Calculated properties

[AK13] MgTl2SiTeSe3 (Cm): orientationally averaged effective hole mass (harmonic average) = 0.589 m₀, median of the optical transition energies = 5.278 eV
[DFT-PBEsol] monoclinic Hg₂Be₃Se₃Te₂ (Cm), -2% [010] uniaxial strain: orientationally averaged effective hole mass (harmonic average) = 0.324 m₀, ΔE vs. the undeformed cell = 2.123 meV per atom, uniaxial tensile stress (negative in compression) = -1.471 GPa
[DFT-PBEsol] rhombohedral GdInS₂ (R3̄m): orientationally averaged effective hole mass (harmonic average) = 0.252 m₀
[HSE06+D3] hexagonal SbCl₅ (P6₃/mmc) (remark: doubtful): orientationally averaged effective hole mass (harmonic average) = 4.632 m₀
[DFT-PBEsol] orthorhombic Mg₃As₂O₈ (Cmce) (remark: doubtful): orientationally averaged effective hole mass (harmonic average) = 3.144 m₀
[mBJ] Ruddlesden-Popper Sr₂TiO₄ (I4/mmm), +1.5% equibiaxial strain in (001): orientationally averaged effective hole mass (harmonic average) = 1.849 m₀
[r2SCAN+D3(BJ)] monoclinic ZrPt₂Se₆ (C2/m), -1.2% equibiaxial strain in (001): orientationally averaged effective hole mass (harmonic average) = 0.635 m₀, ΔE vs. the undeformed cell = 1.664 meV per atom, average in-plane normal stress (+ tensile, − compressive) = -0.971 GPa
[TASK] orthorhombic Fr₃RbAu₄ (Pmmm): orientationally averaged effective hole mass (harmonic average) = 0.375 m₀
[DFT-PBEsol] tetragonal YTaO₄ (P4̄m2), under 2.5 GPa: orientationally averaged effective hole mass (harmonic average) = 1.318 m₀
[DFT (LDA)] BaK2GeSSe3 (P1): orientationally averaged effective hole mass (harmonic average) = 1.406 m₀
[AM05] monoclinic Pb₃ZrTiSnO₉ (Cm), -1% equibiaxial strain in (010): orientationally averaged effective hole mass (harmonic average) = 0.692 m₀
[DFT-PBEsol] cubic ZnTe (F4̄3m), +3.38% shear deformation between [110] and [001]: orientationally averaged effective hole mass (harmonic average) = 0.195 m₀, ΔE vs. the undeformed cell = 3.211 meV per atom, stress in shear = 1.088 GPa; vs measured: unstrained ZnTe (zinc blende, F-43m): hole mass 0.6 m_e (single value)
[rev-vdW-DF2] tetragonal CO₂ (P4₂/mnm), under 8 GPa (remark: doubtful): orientationally averaged effective hole mass (harmonic average) = 1.852 m₀
[r2SCAN+D4] triclinic C₈H₅ClP₄ (P1̄): orientationally averaged effective hole mass (harmonic average) = 2.029 m₀
[GLLB-SC] n-butane (C₄H₁₀) (remark: doubtful): orientationally averaged effective hole mass (harmonic average) = 4.032 m₀
[DFT-r2SCAN] trigonal Cd₂Zn₄S₅Te (P3), under biaxial strain of -4.5% in the (0001) plane, other dimensions fixed: orientationally averaged effective hole mass (harmonic average) = 0.423 m₀, ΔE vs. the undeformed cell = 50.08 meV per atom, average in-plane normal stress (+ tensile, − compressive) = -8.325 GPa
[rev-vdW-DF2] hexagonal MoSeTe (P6₃mc): orientationally averaged effective hole mass (harmonic average) = 1.169 m₀
[DFT-r2SCAN] rhombohedral BaMg₂As₂O₈ (R3̄): orientationally averaged effective hole mass (harmonic average) = 1.929 m₀
[LAK] cubic InAt (Fm3̄m): orientationally averaged effective hole mass (harmonic average) = 0.274 m₀
[rev-vdW-DF2] Xe (P63/mmc): orientationally averaged effective hole mass (harmonic average) = 1.550 m₀
[DFT-r2SCAN] monoclinic Na₂SnSeTe (P2₁/m) (remark: doubtful): orientationally averaged effective hole mass (harmonic average) = 0.421 m₀
[DFT-r2SCAN] cubic HfFe₂Ge (Fm3̄m): orientationally averaged effective hole mass (harmonic average) = 0.316 m₀, isotropic shear modulus μ (Hill approximation) = 127.2 GPa, VRH Young's modulus = 319.9 GPa, elastic constant C11 = 397.6 GPa, elastic constant C12 = 130.7 GPa
[DFT-r2SCAN] orthorhombic NaHCl₂ (Pnnm), +4.5% [010] uniaxial strain: orientationally averaged effective hole mass (harmonic average) = 1.359 m₀, ΔE vs. the undeformed cell = 2.971 meV per atom, uniaxial tensile stress (negative in compression) = 0.974 GPa
[DFT-PBEsol] tetragonal ZnGaAlS₄ (I4̄), +1.2% equibiaxial strain in (001): orientationally averaged effective hole mass (harmonic average) = 0.592 m₀, ΔE vs. the undeformed cell = 1.014 meV per atom, average in-plane normal stress (+ tensile, − compressive) = 0.744 GPa
[BLYP+D3] Mg4CdHgTe6 (P1): orientationally averaged effective hole mass (harmonic average) = 0.330 m₀
[rev-vdW-DF2] orthorhombic ordered Sn₀.₅Ge₀.₅Se (Pmn2₁), +1% [100] uniaxial strain: orientationally averaged effective hole mass (harmonic average) = 0.224 m₀, ΔE vs. the undeformed cell = 0.371 meV per atom, uniaxial tensile stress (negative in compression) = 0.486 GPa
[DFT-PBEsol] InSc3N4 (R3m), +2.4% biaxial strain in the (0001) plane: orientationally averaged effective hole mass (harmonic average) = 0.647 m₀, ΔE vs. the undeformed cell = 12.89 meV per atom, average in-plane normal stress (+ tensile, − compressive) = 5.916 GPa
[DFT-r2SCAN] chalcopyrite CuGaS2 (I-42d), -3% uniaxial strain along [110]: orientationally averaged effective hole mass (harmonic average) = 0.514 m₀, ΔE vs. the undeformed cell = 5.759 meV per atom, uniaxial tensile stress (negative in compression) = -3.285 GPa; vs measured: unstrained CuGaS2 (chalcopyrite, I-42d): hole mass 0.69 m_e
[DFT-PBEsol] tetragonal Li₃PSe₄ (I4̄2m): orientationally averaged effective hole mass (harmonic average) = 0.915 m₀, isotropic shear modulus μ (Hill approximation) = 8.30 GPa, VRH Young's modulus = 22.71 GPa, elastic constant C11 = 40.98 GPa, elastic constant C12 = 23.12 GPa
[DFT-PBEsol] trigonal MgPb₃Sn₂S₆ (P3m1), lattice fixed to that of MgPb₃Sn₂Se₆ (remark: doubtful: the gap is so narrow that the bands may be inverted): orientationally averaged effective hole mass (harmonic average) = 0.184 m₀
[HSE06+D3(BJ)] triclinic C₁₄H₁₆Cl₂N₂O₆ (P1̄) (remark: doubtful): orientationally averaged effective hole mass (harmonic average) = 5.276 m₀
[r2SCAN+D3(BJ)] monoclinic ordered Cs₂Rb₂Zn₀.₅Hg₀.₅Bi₂ (C2/m) (remark: doubtful): orientationally averaged effective hole mass (harmonic average) = 1.216 m₀